At the TASK level, V_Ga near the interface of SiO₂ with the (11̄00) face of GaN (4.3 Å from interface 2 on the GaN side, site with 4 N neighbors) (remark: one site in one model; a metastable level in HSE06; the defect moves or rebonds away from this site; the same calculation in HSE06 missed its lab check) shows a +1/0 trap level above the GaN valence band edge of 0.19 eV.
At the TASK level, V_O + S near the Al₂O₃/GaN(0001) interface (0.8 Å into amorphous Al₂O₃ from interface 1 (Ga face, (0001), of GaN)) (remark: one site in one model; a metastable level in HSE06; includes a wider rearrangement of the stack; the same calculation in HSE06 missed its lab check) shows a +2/+1 trap level above the GaN valence band edge of 0.39 eV.